hybrid DFT (HSE06) gives the (0001) surface of CoNi2Al2 in R-3m (9.7 Å film) (remark: doubtful) a WF of 4.3 eV.
DFT (r2SCAN) gives a substitutional B impurity at the Ge site (B_Ge) in tetragonal ZrGeO₄ in I4₁/a (substitution level 1/8) a ΔE_sub of 1.9 eV.
MS-PBEl gives a substitutional Ag impurity at the Pt site (Ag_Pt) in tetragonal Al₂CuPtRu₂ in P4/mmm (substitution level 1/4) a ΔE_sub of 1.7 eV.
vdW-DF2 gives orthorhombic Bi₃Ba₅O in Fmmm a density of electronic states g(E) within roughly 0.4 eV on either side of the Fermi level of 0.277 states/eV per atom.
DFT (LDA) predicts that triclinic MgCaP₂Te₃Se₃ in P1 (remark: doubtful: it includes the strain energy of another functional's geometry) has an alloy formation enthalpy from the R3 parent compounds CaMgP₂Se₆ and CaMgP₂Te₆ of 7.566 meV/atom.
BEEF-vdW predicts that the (100) facet of tetragonal PdCoSi in P4/nmm (3.5 Å thick film) has a calculated electronic band gap of 0.0 eV.
DFT-PBEsol gives the (100) facet of tetragonal ZrMg in P4/nmm (9.2 Å thick film) a density of electronic states g(E) within roughly 0.2 eV on either side of the Fermi level of 1.056 states/eV per atom.
optPBE-vdW predicts that the (100) facet of tetragonal PuOBr in P4/nmm (10.1 Å thick film) (remark: doubtful) has a density of electronic states g(E) within roughly 0.2 eV on either side of the Fermi level of 1.634 states/eV per atom and a spin polarization ratio near the Fermi energy of 100 %.